First-principles data

1. K2InCl5 (C2, no. 5), at the lattice parameters of K2InBr5: CAM-B3LYP+SOC min. optical phonon freq. at Γ (imag. as negative) 39.01 1/cm
2. SrBaO4 (C2/m): r²SCAN min. optical phonon freq. at Γ (imag. as negative) 84.74 1/cm, orientationally averaged electronic relative permittivity εr,∞ 3.250, n∞ (orientational average) 1.803
3. Ca2Cu2AsSb (P-6m2, no. 187), (10-10) in-plane biaxial strain of +2.4%, no out-of-plane cell relaxation: MACE-MPA-0 (machine-learned potential) min. optical phonon freq. at Γ (imag. as negative) 61.63 1/cm
4. MgZn4O5 (I4/m, no. 87): GGA-PBEsol min. optical phonon freq. at Γ (imag. as negative) 148.8 1/cm
5. Be2SnGeAs4 (I-4), +1% biaxial strain in the (001) plane: GGA-PBEsol min. optical phonon freq. at Γ (imag. as negative) 83.95 1/cm
6. Ni3Sn-type Sc3In: HSE12s min. optical phonon freq. at Γ (imag. as negative) 95.02 1/cm
7. ZrPtS2Se2 (P-3m1, no. 164): r²SCAN+D3(BJ) min. optical phonon freq. at Γ (imag. as negative) 27.98 1/cm
8. CuIr3 (Cmmm, no. 65): PET-OMat-S (machine-learned potential) min. optical phonon freq. at Γ (imag. as negative) 58.09 1/cm
9. Cd4SSe3 (R3m, no. 160), under biaxial strain of +1% in the (0001) plane: Stillinger-Weber (force field) min. optical phonon freq. at Γ (imag. as negative) 51.55 1/cm
10. PtNiAl2 (Cm, no. 8): GGA-PBEsol min. optical phonon freq. at Γ (imag. as negative) 141.3 1/cm, EPC constant λ 0.245, electron mean free path at 300 K 18.24 nm
11. In3Al2P4Sb (R3m, no. 160), at the lattice parameters of In3Al2As4Sb: r²SCAN min. optical phonon freq. at Γ (imag. as negative) 35.47 1/cm
12. Ga4N2PAs (I-42m, no. 121): optB88-vdW min. optical phonon freq. at Γ (imag. as negative) 118.7 1/cm
13. TaCu5Al4 (P4/mmm, no. 123): PET-OMat-S (machine-learned potential) min. optical phonon freq. at Γ (imag. as negative) 67.02 1/cm
14. In2Ga2AlSb5 (R3m, no. 160): GGA-PBEsol min. optical phonon freq. at Γ (imag. as negative) 26.45 1/cm
15. Cs2VMnF6 (Fm-3m, no. 225), at the lattice parameters of Rb2VMnF6: GGA-PBEsol min. optical phonon freq. at Γ (imag. as negative) 84.00 1/cm
16. foordite tin niobate, under biaxial strain of -1.5% in the (001) plane: r²SCAN min. optical phonon freq. at Γ (imag. as negative) 53.22 1/cm, orientationally averaged electronic relative permittivity εr,∞ 6.298, n∞ (orientational average) 2.510
17. MoWSe2Te2 (P-6m2, no. 187): r²SCAN+rVV10 min. optical phonon freq. at Γ (imag. as negative) 22.49 1/cm
18. Ba2Y2O5 (C2/m, no. 12): GGA-PBEsol min. optical phonon freq. at Γ (imag. as negative) 86.57 1/cm
19. InAl3N3As (P3m1, no. 156): SevenNet-l3i5 (machine-learned potential) (remark: doubtful: it relaxed to a cell whose proportions differ from the given one's by over 8%) min. optical phonon freq. at Γ (imag. as negative) 54.60 1/cm
20. Sn4SSeTe2 (R-3m, no. 166), external pressure of 3 GPa: LDA min. optical phonon freq. at Γ (imag. as negative) 40.58 1/cm
21. FeNi2Te4 (C2/m, no. 12): CHGNet 0.3.0 (machine-learned potential) min. optical phonon freq. at Γ (imag. as negative) 48.70 1/cm
22. SrPt3Sn2 (P6/mmm): r²SCAN min. optical phonon freq. at Γ (imag. as negative) -36.96 1/cm
23. NiCu4 (I4/m, no. 87), at the lattice parameters of PdCu4: EAM (force field) min. optical phonon freq. at Γ (imag. as negative) 129.2 1/cm
24. H4NI (P4/nmm): PET-MAD-S 1.6+D3(BJ) (machine-learned potential) min. optical phonon freq. at Γ (imag. as negative) 37.73 1/cm